Computed values

With r2SCAN+rVV10, we obtain for a rutile TiO$_{2}$ supercell (8 formula units) with 4 Al and 4 Sb substituting for Ti atoms (most stable of the configurations tested, unstressed P$\bar{4}$21m structure) (remark: not checked against measurements) an effective coordination number of Sb of 6, a largest displacement of Sb from its ideal site of 0.08 Å and a largest displacement of O from its ideal site of 0.06 Å.
Calculations on polar orthorhombic (Pca21) Hf0.5Zr0.5O2 with Sb on 18.8% of the cation sites and compensating vacancies on 4.69% of the O sites (stress-free, one quasi-random Hf13Zr13Sb6O61 cell) with r2SCAN+rVV10 yield an effective coordination number of Sb of 4.3, a mean bond length of Sb of 2.119 Å, an effective coordination number of Hf of 6.5, a mean bond length of Hf of 2.125 Å, an effective coordination number of Zr of 6.3 and a mean bond length of Zr of 2.132 Å.
With r2SCAN+rVV10, we obtain for Sb-doped orthorhombic Pbcn Hf$_{0.5}$Zr$_{0.5}$O$_{2}$ with 6.25% of cation sites doped and charge-compensating O vacancies on 1.56% of O sites (no applied stress, one SQS realization with cell contents Hf$_{15}$Zr$_{15}$Sb$_{2}$O$_{63}$) an effective coordination number of Sb of 5.3, a mean bond length of Sb of 2.181 Å, an effective coordination number of Hf of 5.8, a mean bond length of Hf of 2.079 Å, an effective coordination number of Zr of 5.7 and a mean bond length of Zr of 2.093 Å.